DFT results

self-standing CeO2(111) film of 5 cationic layers derived from the bulk Fm-3m fluorite structure, peroxo groups on both surfaces from 2 additional O per 51 Å² on each | r2SCAN+rVV10 (remark: not checked against measurements) | effective coordination number in cation layer 1 (counted from the surface, mean of both faces) 7.8 | effective coordination number in cation layer 2 (counted from the surface, mean of both faces) 8.0 | effective coordination number in cation layer 3 (counted from the surface, mean of both faces) 8.0
a free-standing (101) film of 5 cation layers cut from polar orthorhombic (Pca21) ZrO2, polar axis c, bare | r2SCAN+rVV10 (remark: not checked against measurements; it may have no barrier to the lower form; only metastable) | effective coordination number in cation layer 1 (counted from the polarization's positive face) 4.5 | effective coordination number in cation layer 2 (counted from the polarization's positive face) 6.7 | effective coordination number in cation layer 3 (counted from the polarization's positive face) 6.7 | effective coordination number in cation layer 4 (counted from the polarization's positive face) 6.5 | effective coordination number in cation layer 5 (counted from the polarization's positive face) 4.9
a free-standing (0001) film of 6 cation layers cut from wurtzite (P63mc) GaN, 2×2 cell, with 2 × (OH⁻ added on the positive face and H⁺ added on the negative face) per 35 Å² cell | r2SCAN+rVV10 (remark: not checked against measurements) | effective coordination number in cation layer 1 (counted from the polarization's positive face) 4.1 | effective coordination number in cation layer 2 (counted from the polarization's positive face) 3.8 | effective coordination number in cation layer 3 (counted from the polarization's positive face) 3.9 | effective coordination number in cation layer 4 (counted from the polarization's positive face) 3.9 | effective coordination number in cation layer 5 (counted from the polarization's positive face) 3.9 | effective coordination number in cation layer 6 (counted from the polarization's positive face) 3.8
a free-standing (11-20) film of 12 cation layers cut from hexagonal (P-3m1) La2O3, indexed on a 3.9 × 3.9 × 6.1 Å cell, bare | r2SCAN+rVV10 (remark: not checked against measurements) | effective coordination number in cation layer 1 (counted from the surface, mean of both faces) 4.1 | effective coordination number in cation layer 2 (counted from the surface, mean of both faces) 6.4 | effective coordination number in cation layer 3 (counted from the surface, mean of both faces) 6.1 | effective coordination number in cation layer 4 (counted from the surface, mean of both faces) 5.8 | effective coordination number in cation layer 5 (counted from the surface, mean of both faces) 6.0 | effective coordination number in cation layer 6 (counted from the surface, mean of both faces) 6.0